Computed values

| compound | space group | method | result |
|---|---|---|---|
| FeSc2TiO6 | P1 | r2SCAN+U shifted to the HSE06 gap | refractive index at 589 nm at 26° to the c axis 2.24; n (λ = 589 nm, E at 27° to b) 2.30; refractive index for 589 nm light polarised at an angle of 44° to the a-axis 2.31 |
| PtPd6Hf | P4/mmm, No. 123 | r²SCAN | bare conduction-electron plasma energy E_p 4.16 eV; lowest principal unscreened plasma frequency 3.90 eV; ħω of the lowest plasmon 9.07 eV; solar absorptivity of the opaque material 39 %; visible light transmittance of a 10 nm film 16 %; width of the hyperbolic frequency range 0.00 eV |